Computed values

| crystal | symmetry | case | method | remark | result |
|---|---|---|---|---|---|
| 4H-silicon carbide | - | N_C–O_i center, 4H polytype, charge +1, on the C site with 4 Si at 1.88 to 1.90 Å, atom: Si with 1 O at 1.59 Å, 2 C at 1.82 Å and 1 N at 1.88 Å, 1.6 Å from the defect | r2SCAN | - | Bader charge of Si (ground state) 2.88 e; change in the Bader charge of Si (from the perfect crystal) 0.15 e |
| intermediate of the gas-phase ligand exchange Ir(EtCp)(chd) + AlH3 → IrH(chd) + AlH2(EtCp) | - | singlet, with both the old and the new bonds; chd: 1,3-cyclohexadiene | ωB97X-D3(BJ) | - | entropy at 298 K and 1 bar relative to the separated reactants -164.6 J/(mol K); Ir-Al distance (additional bond between the two reactants) 2.40 Å; Ir-Al Mayer bond order (additional bond between the two reactants) 0.62; Ir-H distance (additional bond between the two reactants) 1.73 Å; Ir-H Mayer bond order (additional bond between the two reactants) 0.50; total Hirshfeld charge on the first reactant's atoms -0.11 e |
| 0°-aligned MoS2 bilayer undergoing interlayer slip from AbA-BcB to AbA-CaC stacking | - | +1% in-plane biaxial strain, sites labeled bottom to top, uppercase for anions and lowercase for cations | r2SCAN+rVV10 | this method missed its lab check | width of a shear domain wall (Frenkel-Kontorova model) 3.97 nm |
| β-gallium oxide | C2/m, #12 | H_i–H_i center, net charge 0 e | r2SCAN | such values missed their lab check, which had only other elements | initial-state Ga 2p binding-energy shift from the perfect crystal (mean over 2 atoms 2.0 Å from the defect's centre) 0.05 eV; initial-state Ga 2p binding-energy shift from the perfect crystal (mean over 3 atoms 2.8 Å from the defect's centre) 0.07 eV; initial-state Ga 2p binding-energy shift from the perfect crystal (one atom 2.9 Å from the defect's centre) 0.06 eV; initial-state Ga 2p binding-energy shift from the perfect crystal (one atom 3.2 Å from the defect's centre) 0.05 eV; initial-state Ga 2p binding-energy shift from the perfect crystal (one atom 4.3 Å from the defect's centre) -0.09 eV |
| amorphous In-Ga-Zn oxide (In:Ga:Zn = 1:3:6) | - | Zn atom (bonded to 4 O; 3.63 Å from the defect) at an O vacancy (charge 0; the missing O was bonded to 1 In, 2 Ga and 1 Zn; nearest metals Ga at 1.7 Å, Ga at 1.7 Å, Zn at 1.8 Å, In at 2.7 Å and Ga at 3.2 Å) | r2SCAN | not checked against measurements; a learned potential made the glass; with the core hole its sign may differ | initial-state Zn 1s binding-energy shift (relative to its element's mean in the defect-free film) 0.03 eV; initial-state Zn 1s binding-energy shift (relative to the same atom without the defect) 0.11 eV |
| wurtzite aluminum nitride | - | N_i, charge +2, spin 1/2, about C1 symmetry, nucleus: N with 4 Al at 1.82 to 1.91 Å, 2.84 Å from the atom with the most spin | r2SCAN on HSE06 geometries | - | net spin on the atom (in its Voronoi cell) 0.033 electrons |
| gas-phase dissociative electron attachment e⁻ + Al(CH2Ph)Cl2 → AlCl2⁻ + CH2Ph | - | - | ωB97M-V//ωB97X-D3(BJ) | not checked against measurements | thermochemical threshold energy at 0 K 0.67 eV |
| In-doped m-ZrO2 (P21/c), 6.25 cat% In, with 1.56% compensating O vacancies | - | σ = 0, single SQS configuration, Zr30In2O63 | r2SCAN+rVV10 | not checked against measurements | energy relative to the polar Pca21 phase -32.4 meV per formula unit |
| wurtzite cadmium sulfide | P6_3mc, #186 | Zn_i | HSE06 | a lower state may be missing; a charge may not be stable; this method missed its lab check on levels | zero phonon line (hole capture at charge +1) 1.89 eV; relaxation energy (hole capture at charge +1) 0.74 eV; mean phonon energy (hole capture at charge +1) 26 meV; lower bound on the Huang Rhys factor (hole capture at charge +1) 28.9; classical barrier to nonradiative capture (hole capture at charge +1) 0.44 eV; emission peak if radiative (hole capture at charge +1) 1.15 eV |
| single Cu adatom on freestanding single-layer h-BN with an N-centred tetravacancy (central N and its three neighbours removed) | - | - | HSE06+rVV10 on r2SCAN+rVV10 geometries | the same calculation in r2SCAN+rVV10 missed its lab check | binding energy (at its deepest site, against the free atom, positive if bound) 5.03 eV; energy relative to an adatom on the pristine sheet (at its deepest site) -4.77 eV |
| adlayer of tmeda on Ni-terminated δ-Ni2Si(100) (axes b < a < c) | - | 1.57 nm² cell, tmeda: tetramethylethylenediamine | rev-vdW-DF2 | not checked against measurements | mean adsorption energy per adsorbate (negative if bound) (0.6 per nm²) -2.54 eV; mean adsorption energy per adsorbate (negative if bound) (1.3 per nm²) -2.40 eV; mean adsorption energy per adsorbate (negative if bound) (1.9 per nm²) -1.67 eV; mean adsorption energy per adsorbate (negative if bound) (2.5 per nm²) -1.33 eV |
| Ca/Si co-substituted wurtzite AlN with cation-site fractions of 8.33% Ca and 8.33% Si | - | (0001) film, +3% biaxial strain, Al40Ca4Si4N48 SQS cell, homogeneous polarization switching via the h-BN-like structure | PBEsol | the same calculation in r2SCAN+rVV10 missed its lab check; real films switch at far lower fields | intrinsic coercive field from the path's steepest slope (forward) 23.5 MV/cm; intrinsic coercive field from the path's steepest slope (backward) 23.7 MV/cm |
| RuAl(110) (clean surface) | - | N atom (in C6H18N3Si; bonded to 2 C and Si, and to Ru of the surface) of reacted SiH(NMe2)3 (split into C6H18N3Si (on Ru) and H (on Ru)), adsorbate coverage of 1.00 per nm² | PBEsol ΔSCF on r2SCAN+rVV10 geometries | its lab check passed, but had no case like this; other products may be lower | core-level N 1s binding energy (from the Fermi level, calibrated to one measured line) 398.95 eV |
| the gas-phase reaction In(NEtMe)3 → In(NHMe)(NEtMe)2 + C2H4 | - | - | transition-state theory on PBE0-D3(BJ) | not checked against measurements | log10 of the high-pressure rate constant in s⁻¹ (200 °C) -14.3; log10 of the high-pressure rate constant in s⁻¹ (300 °C) -9.5; log10 of the high-pressure rate constant in s⁻¹ (400 °C) -6.1 |
| TiF4 + HCl → TiClF3 + HF (gas-phase protonolysis) | - | - | ωB97M-V//ωB97X-D3(BJ) | this method missed its lab check on transition metals' reaction enthalpies | reaction enthalpy at 298 K 31.2 kJ/mol; Gibbs energy of reaction at 100 °C and 1 bar 27.7 kJ/mol; Gibbs energy of reaction at 200 °C and 1 bar 26.8 kJ/mol; Gibbs energy of reaction at 300 °C and 1 bar 25.8 kJ/mol; Gibbs energy of reaction at 400 °C and 1 bar 24.8 kJ/mol |
| gaseous Se(SiMe3)F | - | name: fluoro(trimethylsilyl)selenium | ωB97X-D3(BJ) | - | Se-Si distance 2.296 Å; Se-F distance 1.781 Å; F-Se-Si angle 94 degrees |
| low-density amorphous InGaZnO4 (5.24 g/cm³) | - | In atom (bonded to 4 O; 2.85 Å from the defect) at interstitial H (charge -1; as a hydroxyl; nearest metals Zn at 2.5 Å, In at 2.7 Å, In at 2.9 Å, Zn at 3.0 Å and In at 3.4 Å) | r2SCAN | such values missed their lab check, which had only other elements; a learned potential made the glass; the structure isn't a minimum in HSE06; it may ionize in a larger cell; metals trap two of the electrons, and in HSE06 such forms are almost never as stable as charge +1; the sign means little, as η is near 1 | quadrupole coupling C_Q of ¹¹⁵In -206 MHz; field-gradient asymmetry η 0.99 |
| a-SiO2 (4.1 OH/nm²) | - | W(CO)6 adsorbed on a full inhibitor layer of (dimethylamino)trimethylsilane (bound by SiMe3(NMe2) + H* → SiC3H9* + C2H7N; 2.8 per nm²), less one molecule per cell,, supercell area of 1.45 nm² | optB88-vdW//r2SCAN+rVV10 | not checked against measurements; one patch of a glass that a learned potential made; the slab has a lower form | molecular adsorption energy (negative if bound) -0.80 eV |
| the reaction CH3CH2CHC* → CH3CHCHC* + H* on Si-terminated C49-TiSi2(021) (axes a < c < b) | - | - | rev-vdW-DF2 | - | C-H distance in the transition state (breaking bond) 1.59 Å; magnitude of the transition state's imaginary frequency (rigid slab) 852 cm-1; net Bader charge on the adsorbate in the transition state -1.86 e; zero-point correction to the forward barrier -0.17 eV |
| bixbyite indium oxide | Ia-3, #206 | Ga_In–O_i center, charge +2, on the In site with 6 O at 2.13 to 2.23 Å, atom: O with 2 O at 1.45 to 1.46 Å and 1 Ga at 1.94 Å, part of the defect | PBEsol ΔSCF on r2SCAN geometries | such values missed their lab check; less sure, as charge may have moved towards the hole | core-level O 1s binding-energy shift (relative to the perfect crystal) 5.84 eV |
| rock salt magnesium oxide | - | Sn_Mg, charge +2, atom: Mg with 6 O at 2.04 to 2.16 Å, 3.1 Å from the defect | r2SCAN ΔSCF | such values missed their lab check, which had only other elements; the frozen core may make Mg's shifts 10 to 20% too large | core-level Mg 2p binding-energy shift (relative to the perfect crystal) 0.88 eV; initial-state part of the Mg 2p shift (relative to the perfect crystal) 0.89 eV; final-state (screening) part of the Mg 2p shift (relative to the perfect crystal) -0.01 eV |
| the gas-phase dissociative electron attachment e⁻ + CoMe(CO)3 → Co(CO)3 + CH3⁻ | - | - | ωB97M-V//ωB97X-D3(BJ) | not checked against measurements; the double hybrid and the other functionals disagree; a ground state's spin is unsure | thermochemical threshold energy at 0 K 1.55 eV |
| transition state of the gas-phase reaction MoH2Cp2 + cyclo[OSiH2OSiH2OSiH2OSiH2] → MoH(OSiH2OSiH2OSiH2OSiH3)Cp2 | - | singlet path; second reactant: a molecular model of a siloxane ring of four Si; surface modeled: silica | ωB97X-D3(BJ) | - | Si-H distance (forming bond) 1.56 Å; Si-H Mayer bond order (forming bond) 0.71 |
| L10 PtZn | P4/mmm, #123 | - | TASK | not checked against measurements | product ρλ of resistivity and mean free path (constant mean free path, along a) 12.7 ×10⁻¹⁶ Ω m²; product ρλ of resistivity and mean free path (constant mean free path, along c) 8.10 ×10⁻¹⁶ Ω m²; product ρλ of resistivity and mean free path (constant mean free path, averaged over directions) 10.7 ×10⁻¹⁶ Ω m² |
| monoclinic ZrO2 | P21/c | N on O's site next to interstitial H, charge +1, spin 1/2, on the O site with 3 Zr at a mean 2.09 Å, about C1 symmetry | PBEsol on HSE06 geometries | this charge is never the stable one | net spin on all the H atoms 0.04 electrons; net spin on all the N atoms 0.63 electrons; net spin on all the O atoms 0.33 electrons; net spin on all the Zr atoms 0.01 electrons |
| amorphous In-Ga-Zn oxide (In:Ga:Zn = 10:1:1) | - | In atom (neighbours O at 2.00, 2.10, 2.12 and 2.21 Å; H at 1.96 Å; nearest metal In at 3.05 Å; 1.96 Å from the defect) at an O vacancy holding one H (charge +1; as H on metal; the missing O was bonded to 4 In; nearest metals In at 2.2 Å, In at 2.2 Å, In at 2.3 Å, In at 2.3 Å and In at 3.4 Å) | HSE06 on r2SCAN geometries | such values missed their lab check, which had only other elements; a learned potential made the glass | quadrupole coupling C_Q of ¹¹⁵In 223 MHz; field-gradient asymmetry η 0.67 |
| aluminum antimonide | F-43m, #216 | anti-phase boundary on the (110) plane, with an in-plane translation away from the ideal structure | r2SCAN | - | expansion normal to the fault 0.06 Å |
| Si dangling bond bonded to two O atoms and one Si atom near the interface between SiO2 and Si(001) in model 2 | - | 0.9 Å into the amorphous SiO2 from interface 1, total charge 0, reaction: Si• + HCl → Si-Cl + H | r2SCAN + transition-state theory with a kT/h prefactor | one path at one site in one model; a route with other bond changes is lower; not checked against measurements | log10 of the zero-point-corrected forward rate per second (at 125 °C) 7.2; log10 of the zero-point-corrected forward rate per second (at 400 °C) 9.8; log10 of the zero-point-corrected reverse rate per second (at 125 °C) 7.7; log10 of the zero-point-corrected reverse rate per second (at 400 °C) 10.0 |
| β-silicon nitride | - | C_N–Ti_Si center, charge -1, on the N site with 3 Si at 1.73 to 1.74 Å, atom: N with 2 Si at 1.68 to 1.69 Å and 1 Ti at 1.91 Å, 1.9 Å from the defect | r2SCAN ΔSCF | such values missed their lab check | core-level N 1s binding-energy shift (relative to the same site in the perfect crystal) -1.42 eV; core-level N 1s binding-energy shift (relative to the mean over N's sites in the perfect crystal) -1.72 eV; initial-state part of the N 1s shift (relative to the same site in the perfect crystal) -1.11 eV; final-state (screening) part of the N 1s shift (relative to the same site in the perfect crystal) -0.31 eV |
| bare Ru(0001) | - | reaction Ru(EtCp)2 → C14H17Ru* + H* (by C-H scission; Ru(EtCp)2 = bis(ethylcyclopentadienyl)ruthenium) at a full inhibitor layer of trimethoxy(propyl)silane (bound by Si(nPr)(OMe)3 → SiC6H15O3* + ½ H2; 1.9 per nm²), less one molecule per cell,, 1.57 nm² cell | rev-vdW-DF2//r2SCAN+rVV10 | not checked against measurements | transition-state energy (relative to the separated reactants) -0.83 eV; activation barrier (from the adsorbed state) 0.01 eV; shift of the transition-state energy by the inhibitor (inhibited less uninhibited surface, each at its best site) 1.01 eV; reaction energy (from the separated reactants to the adsorbed products) -1.52 eV |
| zinc blende aluminum phosphide | F-43m, #216 | Ni_i | DD-RSH-CAM | a lower state may be missing; this method missed its lab check on levels | emission width at 300 K (electron capture at charge +2) 0.28 eV |
| HfO2:Gd (Pca2₁, 6.25% cation-site substitution, 1.56% of O sites vacant for charge balance) | - | one Hf30Gd2O63 quasi-random supercell as a single-domain (111) film, equibiaxial strain of +2%, Voigt axes set with 1 on the long axis and 3 on the polarization vector counted from the fluorite structure | LDA | not checked against measurements | elastic constant C44 82 GPa; elastic constant C55 68 GPa; elastic constant C66 107 GPa |